DFT results

Q: What does DFT-PBEsol give for a neutral Sc-on-Ta antisite in ScTaInC (P63mc) (under +0.8% of biaxial strain in the (0001) plane, 32-atom cell)?
A: The mean outward shift of the defect site's first shell of neighbours is 0.055 Å and the largest shift of a host atom is 0.067 Å.